Crystal; System; Method; Remark; Integrated IR absorption intensity per cell, polarised along the surface normal [km/mol]
α-cristobalite SiO₂(101) surface with 4.9 single silanol groups per nm²; band of the symmetric C-H stretch of CH3 bonded to Si (3 modes per cell) at the reacting site before the step O-SiMe3* + Al2Me6 → O-Al2Me5* + SiMe4 (earlier: SiMe3(NMe2) binds at O-H and loses NMe2 as HNMe2), in-plane cell area of 1.6 nm²; r2SCAN+rVV10; not checked against measurements; 2.2